Computed values

Within ωB97X-D3(BJ), the first-order saddle point on the gas-phase protolysis pathway from Hf(CH3O)4 + CH3CH2OH to Hf(CH3CH2O)(CH3O)3 + CH3OH (on the singlet surface) is found to have a H-O distance (forming bond) of 1.23 Å and a H-O Mayer bond order (forming bond) of 0.44.

Within r²SCAN, Ar at a vacancy trap site in cubic Al (space group #225) (Ar coordinated by 12 Al) is found to have a Bader charge of Ar of -0.32 e and a Bader volume of Ar of 17.6 Å³.

Within ωB97X-D3(BJ), the association complex formed by TiHCl3 and AlH3 in the gas phase before they exchange ligands to yield TiH2Cl2 and AlH2Cl (spin-zero state) is found to have a Al-Cl distance (bond that the reaction forms) of 3.85 Å and a Al-Cl Mayer bond order (bond that the reaction forms) of 0.00.

the reaction Cr(C6H6)(CO)3(g) + e⁻ → Cr(CO)3⁻(g) + C6H6(g) was studied in ωB97M-V//ωB97X-D3(BJ) (remark: not checked against measurements; the double hybrid and the other functionals disagree; a ground state's spin is unsure), where its thermochemical threshold energy at 0 K equals 1.56 eV.

Si-C bond breaking by H3PO4 in the water-solvated Si(OSiH3)2(OH)-CH3 cluster model of a low-permittivity organosilicate (3 additional explicit waters, etchant concentration 1 mol/L, associative mechanism, alternative to the lowest-energy path located) was studied in LC-ωPBE-D3(BJ)/SMD//B3LYP-D4 (remark: this method missed its lab check), where its Gibbs energy barrier at 25 °C (largest rise from the reactants or any minimum reached first) equals 190.2 kJ/mol.

CoSi2 growth by thermal ALD from cobalt acetylacetonate, Co(acac)2, followed by Si2H6 on a CoSi2(110) surface terminated by both Co and Si (doses: 10 Pa for 2 s then 100 Pa for 10 s, with 5 s purges, acac: acetylacetonate) was studied in a mean-field microkinetic model on rev-vdW-DF2 (worse than guessing on published processes) (remark: this model missed its lab check; the model has no sink for the precursor's carbon, so any that stays limits growth; no growth of CoSi2, with solid C favoured; that may be false, as this functional puts deposition too far uphill), where its net Co growth per cycle (200 °C) equals 0.00 atoms/nm², its net Si growth per cycle (200 °C) equals 0.00 atoms/nm², its net Co growth per cycle (300 °C) equals 0.00 atoms/nm², its net Si growth per cycle (300 °C) equals 0.00 atoms/nm², its net Co growth per cycle (400 °C) equals 0.00 atoms/nm² and its net Si growth per cycle (400 °C) equals 0.00 atoms/nm².

Within HSE06 on r²SCAN+rVV10 geometries, C-doped Pca2₁ ZrO2 with C substituting on 3.12% of the anion sublattice and compensating O vacancies on 3.12% of O sites (stress: 0, cell: Zr32C2O60, polarization reversal path: lowest found without constraints, formula units switched: 32) (remark: not checked against measurements; its saddle is one of uniform reversal) is found to have a switching barrier of 43.7 meV per formula unit.

Within HSE, a Si dangling bond (backed by two Si and one Ge, a centre of the Pb family) with added O near the interface of SiO2/Si0.75Ge0.25(001) strained to Si (depth in Si0.75Ge0.25 = 0.9 Å, relative to interface 1) (remark: one site in one model; a lower structure may be missing; the passivant also bonds to other atoms; includes a wider rearrangement of the stack; its rebonding leaves an atom further out short of a bond; this method missed its lab check) is found to have a transition level above valence band of Si0.75Ge0.25 (+1/0) of 0.12 eV and a transition level above valence band of Si0.75Ge0.25 (0/-1) of 0.88 eV.

monoclinic (P21/c) HfO2 with Al on 3.12% of cation sites and H on 1.56% of anion sites (fully relaxed, single Hf31AlO63H SQS) was studied in r²SCAN+rVV10, where its mean Born effective charge of Al equals 3.37 e, its mean Born effective charge of Hf equals 5.11 e, its mean Born effective charge of O equals -2.55 e and its mean Born effective charge of H equals -0.89 e.

Ir incorporated on the Ti sublattice in cubic perovskite O3SrTi was studied in DD-RSH-CAM (remark: a further charge may be stable), where its highest stable charge equals 3 e and its lowest stable charge equals -1 e.

Within HSE, the C self-interstitial next to Mg incorporated on the Si sublattice in 4H-CSi (space group #186) (4H polytype, charge -1, spin 1/2, on the quasi-cubic site of Si, about Cs symmetry, nucleus: Si with 5 C at 1.85 to 1.95 Å, 1.95 Å from the atom with the most spin) is found to have a net spin on the atom (in its Voronoi cell) of 0.051 electrons, a net s spin on the atom (in its PAW sphere) of -0.004 electrons, a net p spin on the atom (in its PAW sphere) of -0.006 electrons and a net d spin on the atom (in its PAW sphere) of 0.035 electrons.

Within HSE06 on r²SCAN geometries, an In atom (bonded to 5 O; 3.47 Å from the defect) at interstitial H (charge -1; as H on metal; nearest metals In at 1.8 Å, Ga at 1.9 Å, Ga at 2.7 Å, Ga at 3.2 Å and In at 3.2 Å) in amorphous In-Ga-Zn oxide (In:Ga:Zn = 2:1:1) (remark: such values missed their lab check, which had only other elements; a learned potential made the glass; the structure isn't a minimum in HSE06; usually not the lowest form at this charge; includes a lasting rearrangement of the glass) is found to have a quadrupole coupling C_Q of ¹¹⁵In of -192 MHz.

Within optB88-vdW//rev-vdW-DF2, TiCpCl3 adsorbed on Al-terminated γ-TiAl(110) precovered with 5.8 C2H5 per nm² (1.37 nm² cell) (remark: the same calculation in rev-vdW-DF2 missed its lab check on clean surfaces; the surface itself rearranges; may include a further rebuilding of the surface) is found to have an adsorption energy (negative if bound) of -0.78 eV.

An In atom (bonded to 7 O; 3.89 Å from the defect) at interstitial H (charge -1; as H on metal; nearest metals In at 1.8 Å, Zn at 2.2 Å, Zn at 2.5 Å, In at 2.7 Å and In at 3.0 Å) in a-In-Zn-O (cation ratio In:Zn = 2:1) was studied in r²SCAN (remark: not checked against measurements; a learned potential made the glass; usually not the lowest form at this charge; includes a lasting rearrangement of the glass; without the cell's charged background, about 0.2 eV higher per unit of positive charge; with the core hole its sign may differ), where its initial-state In 1s binding-energy shift (relative to its element's mean in the defect-free film) equals 0.13 eV and its initial-state In 1s binding-energy shift (relative to the same atom without the defect) equals 0.03 eV.

Within HSE, vanadium incorporated on the La sublattice in A-type La2O3 (total spin moment of 2 μB in the 0 charge state and 3 μB in the -1 charge state) is found to have a mass-weighted displacement ΔQ between the charge states (0/-1) of 6.19 amu^½ Å and a largest displacement of an atom between the charge states (0/-1) of 0.80 Å.

a shorted FeCAP made of (001)-oriented Pca21 Hf0.5Zr0.5O2 and (100)-oriented, oxygen-terminated IrO2 electrodes (8 cation planes thick, ordered alloy, rutile IrO2 strained to fit the film, abrupt single-domain model, polarization counted from cubic fluorite, with 1/2 O removed and 1/2 F added for each outermost cation at its top interface) was studied in PBEsol on r²SCAN+rVV10 geometries (remark: not checked against measurements; an electrode reconstructed; such voltages were far off in lab checks, mostly with the wrong sign), where its built-in voltage (top electron barrier minus bottom, at zero displacement field) equals -0.39 V.

Within TASK, an N vacancy near the interface of SiO2 deposited on the polar faces of GaN (GaN (000-1) N-face against SiO2, interface 2, 3.2 Å into GaN, site bonded to 4 Ga) (remark: one site in one model; the same calculation in HSE06 missed its lab check) is found to have an effective correlation energy U (charge 0) of -0.12 eV.

Cr on Hf's site in HfZrO4 (space group Pc) (polar orthorhombic phase, Hf and Zr in alternate (001) planes, charge -1, spin 3/2, about C1 symmetry, nucleus: Hf with 7 O at 2.04 to 2.26 Å, 3.43 Å from the atom with the most spin) was studied in PBEsol on HSE06 geometries, where its net spin on the atom (in its Voronoi cell) equals 0.003 electrons.

N incorporated on the O sublattice next to N incorporated on the O sublattice in o-HfO2 (space group #29) (charge +3, spin 1/2, on the O site with 3 Hf at a mean 2.10 Å and the O site with 4 Hf at a mean 2.18 Å, about C1 symmetry, nucleus: O with 3 Hf at 1.96 to 2.12 Å, 3.06 Å from the atom with the most spin) was studied in r²SCAN on HSE06 geometries (remark: the electron may be partly the host's own), where its net spin on the atom (in its Voronoi cell) equals 0.027 electrons.

S incorporated on the P sublattice next to O incorporated on the P sublattice in InP (charge +1, spin 1/2, about Cs symmetry, nucleus: P with 4 In at 2.55 to 2.58 Å, 2.58 Å from the atom with the most spin, mean of 2 alike) was studied in HSE (remark: this charge is never the stable one; the isotropic part lacks core polarization), where its isotropic ³¹P hyperfine coupling a equals 117 MHz and its axial ³¹P hyperfine coupling b (A∥ = a + 2b) equals 14.2 MHz.

A gain peak (mostly the N-H stretch of NH bonded to C and two W) in the infrared difference spectrum (after less before, reacting groups only, field normal to the surface, 20 cm-1 line width) of the step aniline → NHPh* + H* (aniline dissociates at a bond to H) on clean W(110) (computational cell 1.1 nm² in area) was studied in r²SCAN+rVV10 (remark: not checked against measurements; the product may have lower forms), where its infrared intensity gained (per cell, as that of one line of the same height) equals 3.4 km/mol.

the homogeneous gas reaction SiCl(CH3)3 + SiF2 → CH3SiCl(CH3)SiF2CH3 (bond insertion) was studied in ωB97M-V//ωB97X-D3(BJ), where its Eckart tunneling factor at the highest transition state (100 °C) equals 1.1, its Eckart tunneling factor at the highest transition state (200 °C) equals 1, its Eckart tunneling factor at the highest transition state (300 °C) equals 1 and its Eckart tunneling factor at the highest transition state (400 °C) equals 1.

Within r²SCAN+rVV10, ferroelectric t-PbTiO3(001) (P4mm) between (001)-oriented iron plates with no voltage across them (thickness 17 cation planes, PbO on both faces, bcc Fe strained to fit the film, abrupt monodomain, plane 1 at the interface the polarization points away from) (remark: not checked against measurements) is found to have an out-of-plane polar cation-anion offset in cation plane 13 of 0.40 Å, an out-of-plane polar cation-anion offset in cation plane 14 of 0.31 Å, an out-of-plane polar cation-anion offset in cation plane 15 of 0.38 Å, an out-of-plane polar cation-anion offset in cation plane 16 of 0.33 Å and an out-of-plane polar cation-anion offset in cation plane 17 of 0.19 Å.

The etch step (*Ge)(*GeH)(*Si)Si(OH) + H2O(g) → (*Ge)(*Si)Si(OH)2 + *GeH2 (H2O breaking the Si-Ge dimer bond) on (2×1) Si0.5Ge0.5(100) with one hydrogen atom chemisorbed on each atom of the surface dimers (silicon atom with starting bonds of 1.66 Å to oxygen, 2.36 Å to silicon and 2.40 and 2.46 Å to germanium, losing the 2.46 Å bond, 1.22 nm² simulation cell) was studied in transition-state theory on HSE06-D3(BJ)//r²SCAN+rVV10 with a ωB97M-V cluster correction (remark: r2SCAN+rVV10 missed its lab check on barriers; one random arrangement of the alloy), where its log10 of the rate constant of crossing the barrier in s⁻¹ (from the adsorbed state, 25 °C) equals -8.5 and its log10 of the rate constant of crossing the barrier in s⁻¹ (from the adsorbed state, 250 °C) equals 0.3.